Simulation summary

[DFT-r2SCAN] Ir2Mg2Ti [Cmmm, no. 65]: color coordinate L* = 81, a* (CIELAB colour) = 0.00, CIELAB yellow-blue coordinate b* = 4, C* = 4
[r2SCAN+U] CoF6MgZn [P-31c, no. 163]: Js = 0.35 T
[r2SCAN+U] Tl3BaMn2F9 [P-3m1]: ⟨q_Bader⟩(Tl) = 0.86 e, ⟨q_Bader⟩(Ba) = 1.71 e, ⟨q_Bader⟩(Mn) = 1.64 e, ⟨q_Bader⟩(F) = -0.84 e
[r2SCAN+rVV10] La6P3Se2S [C2/m]: band center ε_4p − EF of occupied Se states = -4.14 eV, S 3p electron count per atom (filled states) = 4.6, band center ε_3p − EF of occupied S states = -4.32 eV
[DFT-r2SCAN] F6LiP [R-3, no. 148]: shear modulus of elasticity = 22.4 GPa, E-modulus = 51.1 GPa, ν = 0.14, calculated density = 2.95 g/cc, bulk modulus of elasticity = 21.9 GPa, Ranganathan–Ostoja-Starzewski anisotropy index = 0.78 [expt.: density 2.84 g/cm³]
[DFT-r2SCAN] AuSmSn [P63mc, no. 186]: V/N = 24 Å^3/atom
[DFT-r2SCAN] CsScH2As2O8 [P-1]: slope of Eg versus pressure = 75.2 meV/GPa, calculated volumetric deformation potential of the energy gap = -3.30 eV, calculated aV (lowest direct gap) = -3.58 eV, bulk modulus of elasticity = 43.9 GPa
[DFT-r2SCAN] Zn3MnS4 [P-43m]: Zn–S nearest-neighbor distance = 2.34 Å, Mn–S nearest-neighbor distance = 2.40 Å